With r2SCAN meta-GGA, we obtain for the 36 Ga atoms in amorphous Ga-Zn oxide (Ga:Zn = 1:1) (defect-free, quenched sample 4) (remark: not checked against measurements; a learned potential made the glass) a mean initial-state Ga 1s binding-energy shift (of the 28 bonded to 4 O, relative to the mean of all) of 0.01 eV and a mean initial-state Ga 1s binding-energy shift (of the 8 bonded to 5 O, relative to the mean of all) of -0.04 eV.